r2SCAN+rVV10 gives strontium at the germanium position in ordered GeSe0.25S0.75 [#2] (an ordered alloy, on the 2i site with 3 S neighbours at a mean 2.44 Å) a closest strontium–sulfur distance, charge state 0 of 2.92 angstrom and an off-centre displacement of the Sr atom at charge 0 of 0.51 angstrom.